Task: estimate the transition-state theory on rev-vdW-DF2//r²SCAN+rVV10 result for the reaction [C5H7O2]* + Ru(tmm)(CO)3 → [C5H7O2]Ru(tmm)(CO)2* + CO (Ru(tmm)(CO)3 = tricarbonyl(trimethylenemethane)ruthenium) at a full inhibitor layer of acetylacetone (enol) (bound by Hacac → C5H7O2* + H*; 2.6 per nm²) on clean C54-TiSi2(001) (1.57 nm² cell, gas at 10 Pa) (remark: not checked against measurements; a higher saddle may lie on the way; from a constrained structure, not a true saddle; the slab has a lower form; with estimated vibrations).
Answer: base-10 logarithm of the per-site net rate in s⁻¹ at 150 °C, assuming no competing reactions -30.0, base-10 logarithm of the per-site net rate in s⁻¹ at 250 °C, assuming no competing reactions -24.7 and base-10 logarithm of the per-site net rate in s⁻¹ at 350 °C, assuming no competing reactions -21.1